Calculated properties

Compound  Case  Method  Remark  Lowest segregation energy, referenced to a substitutional site in bulk Al₃Sc (negative values favour segregation) [eV]
S substituting for Al at the Σ11 (113)[1-10] symmetric tilt grain boundary in L12 Al3Sc  one solute atom per 1.11 nm²  PBEsol  not checked against measurements  -0.85